First-principles data

Compound  Symmetry  Case  Theory  Remark  Substitution energy [eV]
ordered Ge0.5Si0.5O2  C222_1, #20  iron incorporated on the silicon sublattice (Fe_Si), 1 out of 4  PBEsol  doubtful  6.30
WMoN2  P3m1  S substituting for N (site 3 of 4), 1 in 16  PBEsol  -  1.93
KNaTa2O6  P4/mmm  Nb substituting for Ta, 1 in 6  LDA  doubtful: it includes the strain energy of another functional's geometry  0.86
Sc2InAlN4 (scandium indium aluminum nitride)  Pmm2, #25  cadmium incorporated on the aluminum sublattice (Cd_Al), 1 out of 4  LDA  doubtful: it includes the strain energy of another functional's geometry  4.20